## ceria (CeO2) [Fm-3m], interstitial O
HSE06 results
trap level Et − Ev (2+/3+): 0.41 eV
trap depth Ec − Et (2+/3+): 3.10 eV
trap level Et − Ev (0/2+): 1.30 eV
trap depth Ec − Et (0/2+): 2.21 eV
trap level Et − Ev (2-/0): 2.54 eV
trap depth Ec − Et (2-/0): 0.97 eV

## β-SnB4O7, substitutional indium on the tin site
r²SCAN with HSE06 band edges results
photoluminescence linewidth at 300 K for recombination of a conduction-band electron with the defect in charge state 0: 0.77 eV

## (010)-oriented CaNb2O6 surface [Pbcn, #60], terminated by 2 O, with 2 O and 2 O beneath
r2SCAN results
outward displacement of the outermost O atoms relative to the slab centre: 0.10 angstrom

## Ba2ZrTiO6 [Fm-3m], (210) surface, ending in half a plane of Ba2O2 over ZrTiO4, from the bulk band edges
r2SCAN results
valence band maximum below the vacuum level: 5.84 eV

## (001)-oriented BaZn2Si2O7 surface [Cmcm, #63], terminated by a half-occupied layer of Zn, with 2 O beneath, from the bulk band edges
r2SCAN results
valence band maximum below the vacuum level: 6.39 eV

## GaTaBr6 [C2/m]
r²SCAN+rVV10 results
computed min. direct gap (incl. SOC): 0.84 eV

## ZrNBr [R-3m, #166], nitrogen self-interstitial
r²SCAN+rVV10 with HSE06 band edges results
remark: further charges may be stable
trap level Et − Ev (-/+): 1.01 eV
trap depth Ec − Et (-/+): 1.35 eV
trap level Et − Ev (3-/-): 2.08 eV
trap depth Ec − Et (3-/-): 0.29 eV

## Nb4Fe2N [Fd-3m, #227], neutral nitrogen vacancy, N-rich
r2SCAN results
E_form: 4.40 eV